Computed values

Crystal  Symmetry  Case  Method  Remark  Result
Mg14CuBi  P-6m2  Li(Mg) center (next to 12 Mg), 1 out of 28  HSE06  -  mean density of states in a window of roughly ±0.4 eV centred on E_F 0.359 states/eV per atom
TaW6Al  P4/mmm  V(Ta)⁰ center, 32 atoms per supercell  vdW-DF2  -  mean density of states in a window of roughly ±0.4 eV centred on E_F 0.754 states/eV per atom
TaRuPtPd  Pmmm  V(Ta)⁰ center, 32 atoms per supercell  HSE06  -  mean density of states in a window of roughly ±0.4 eV centred on E_F 0.543 states/eV per atom
Mg2LaPt2  I4/mmm  -  r²SCAN  -  mean density of states in a window of roughly ±0.4 eV centred on E_F 0.444 states/eV per atom
Co4PtNi  P6/mmm  -  PBEsol  -  mean density of states in a window of roughly ±0.4 eV centred on E_F 1.082 states/eV per atom; spin polarization near the Fermi level -69.15 %; maximum site-projected spin moment 1.802 μB
Ru2Ni5Ge2Si2  P3m1  Mn substituting for Ni (next to 1 Ge, 3 Ni, 6 Ru and 4 Si), 1 in 15  PBEsol  -  mean density of states in a window of roughly ±0.4 eV centred on E_F 0.633 states/eV per atom; spin polarization near the Fermi level -8.93 %; net magnetic moment of the simulation cell (spin only) 3.294 μB; maximum site-projected spin moment 2.416 μB
Hf2TiV2S10  P-3m1  Bi(V) center, 1 out of 6  vdW-DF2  doubtful: the cells may differ in a second way, such as a distortion that only some of them made, so their differences needn't come from the stated change  mean density of states in a window of roughly ±0.4 eV centred on E_F 0.319 states/eV per atom; spin polarization near the Fermi level 69.02 %; maximum site-projected spin moment 1.329 μB
Pd8AuSn6  R-3  neutral Pd interstitial, 30-atom cell  r²SCAN  -  mean density of states in a window of roughly ±0.4 eV centred on E_F 0.364 states/eV per atom